Calculated properties

crystal, system, method, remark, result
GaN, "Mn incorporated on the Ga sublattice (Mn_Ga), net spin 4 μB at charge 0 and 5 μB at charge -1", r2SCAN + one-dimensional multiphonon theory with HSE06 coupling, "from an extrapolated curve; other routes probably dominate; such values missed their lab check badly, and real capture can be far faster", "direct multiphonon-emission cross section for valence-band hole capture at 300 K, q = -1 1.1e-18 cm²"
bare Cu(111), "reaction HfCl4 → HfCl3* + Cl* at a full inhibitor layer of trichloro(propyl)silane (bound by Si(nPr)Cl3 → SiC3H7Cl2* + Cl*; 2.0 per nm²), less one molecule per cell,, 1.48 nm² cell, gas at 10 Pa", transition-state theory on rev-vdW-DF2//r2SCAN+rVV10, not checked against measurements; with estimated vibrations, "activation energy for reaction out of the adsorbed state from the Arrhenius equation at 250 °C 0.44 eV; log10 of the rate constant from the adsorbed state in s⁻¹ at 250 °C 8.9; log10(k_−1/s⁻¹) for the reverse step at 250 °C 10.3; log10 of the forward rate per site in s⁻¹ at 250 °C, ignoring the reverse reaction 4.1"